| Formula | Symmetry | Case | Functional | Remark | Result |
|---|---|---|---|---|---|
| SnSb2Te4 | R-3m, no. 166 | substitutional Co on the Sb site (Co_Sb), 1 in 8 | r2SCAN+rVV10 | - | a-axis lattice constant 4.287 Å; unit-cell parameter c 41.74 Å; avg. dopant–NN distance (6 neighbors) 2.678 Å; volume change per atom -2.903 % |
| Sc2Al3Ge2 | C2/m, no. 12 | (100) facet, 4.8 Å film | GGA-PBEsol | - | density of electronic states g(E) within roughly 0.2 eV on either side of the Fermi level 0.580 states/eV per atom |
| Li5NBr2 | Immm | (010) surface, 12.0 Å film | GGA-PBEsol | - | electron affinity 1.8 eV |
| La2Sc2Sb2P | I4/mmm, no. 139 | (100) facet, 12.0 Å film | r2SCAN+SOC | doubtful: it includes the strain energy of another functional's geometry | surface energy σ 0.8 J m-2 |
| niobium diselenide (NbSe2) | P6_3/mmc, no. 194 | substitutional Co on the Nb site (Co_Nb) (site 2 of 2), 1 in 12 | r2SCAN+rVV10 | - | DOS spin polarization near E_F 2.11 %; largest single-site spin moment (m_max) 1.715 Bohr magnetons |
| Pb4Se3Te | Imm2 | - | r²SCAN | doubtful: this method may have relaxed the cell to another structure than the given one | computed width of the largest electronic gap close to E_F 0.717 eV; computed ε(lowest unoccupied) − ε(highest occupied) 0.717 eV |
| Ba2Sr3Pd | Immm, no. 71 | (010) facet, 11.9 Å film | rev-vdW-DF2 | doubtful: it includes the strain energy of another functional's geometry | surface energy σ 0.4 J m-2 |
| Sr3Cu9Al2 | C2/m, no. 12 | substitutional Zn on the Cu site (Zn_Cu) (4-fold site), 1 in 18 | r²SCAN | - | a-axis lattice constant 10.90 Å; lattice constant b 12.47 Å; unit-cell parameter c 4.191 Å; avg. dopant–NN distance (4 neighbors) 2.537 Å; volume change per atom 0.649 % |
| Co2ZnGe | P4/mmm, no. 123 | substitutional Cu on the Co site (Cu_Co), 1 in 16 | GGA-PBEsol | - | substitution energy E_sub 0.7 eV |
| Sc4NiCu3 | P4/mmm | (110) surface, 9.0 Å film | HSE | - | density of electronic states g(E) within roughly 0.2 eV on either side of the Fermi level 0.623 states/eV per atom |
| Na4UO5 | I4/m, no. 87 | (001) facet, 6.9 Å film | r2SCAN+D3(BJ) | - | electron affinity 1.9 eV |
| Sc4Ir2Rh | R-3m, no. 166 | - | r²SCAN | - | cell volume per atom 19 Å3/atom |
| SrO4Cl2 | Ccce | sheet, 2 layers | vdW-DF3-opt2 | - | effective mass of electrons 0.72 m_0 |
| Fe2Co3 | R-3m, no. 166 | - | GGA-PBEsol | - | density of electronic states g(E) within roughly 0.2 eV on either side of the Fermi level 0.875 states/eV per atom; DOS spin polarization near E_F -64.00 %; largest single-site spin moment (m_max) 2.601 Bohr magnetons; magnetocrystalline anisotropy K per atom (K > 0 for an easy axis) -0.004 meV atom⁻¹; K_MCA (> 0 for an easy axis) -0.052 MJ/m³; element-resolved orbital moment for the most magnetic element 0.048 Bohr magnetons |
| Ag4Ni5 | C2/m | - | EAM (force field) | - | bulk modulus K 109 GPa |
| Ta6WC7 | P-1, no. 2 | neutral interstitial B atom (B_i), 42-atom cell, from the pure elements | r²SCAN | - | formation energy E_f 3.0 eV |
| BaLaAuTe3 | P2_1/m, no. 11 | neutral interstitial Li atom (Li_i), 24-atom cell, from the pure elements | SevenNet-l3i5 (machine-learned potential) | - | formation energy E_f -1.3 eV |
| Sc4GeO8 | C2/m, no. 12 | (100) facet, 10.1 Å film | r2SCAN+D3(BJ) | doubtful: it includes the strain energy of another functional's geometry | surface energy σ 1.5 J m-2 |
| Zr3NbCo8 | R3m, no. 160 | - | PET-OMat-S (machine-learned potential) | - | bulk modulus K 172 GPa |
| WReSn | I4/mmm, no. 139 | - | r2SCAN+rVV10 | - | cell volume per atom 18 Å3/atom |
| Ti2In5 | P4/mbm, no. 127 | substitutional Hg on the In site (Hg_In) (site 1 of 2), 1 in 20 | PET-OMat-S (machine-learned potential) | - | substitution energy E_sub 0.2 eV |
| LaFeCoB2 | I-4m2, no. 119 | - | GGA-PBEsol | - | bulk modulus K 142 GPa |
| potassium lead tribromide (KPbBr3) | Cmcm, no. 63 | - | r²SCAN | - | reciprocal of the direction-averaged inverse hole effective mass 0.781 m_0; Voigt–Reuss–Hill shear modulus 7.12 GPa; Hill-averaged Young's modulus 19.06 GPa; Voigt-Reuss-Hill Poisson ratio ν_VRH 0.339; longitudinal sound velocity v_l (polycrystalline) 2.518 km s⁻¹; speed of sound (shear waves, polycrystal) 1.242 km s⁻¹ |
| LaRh2Si2N | I4/mmm, no. 139 | - | SOGGA | - | density of electronic states g(E) within roughly 0.2 eV on either side of the Fermi level 0.375 states/eV per atom |